First-principles data

Hf$_2$TaSe$_6$ [C2/m] was studied in r2SCAN+D3(BJ), where its ΔE$_f$ equals -1.30 eV/atom.
Pd$_2$Bi [Cmc2$_1$] was studied in GGA-PBEsol, where its ΔE$_f$ equals -0.23 eV/atom.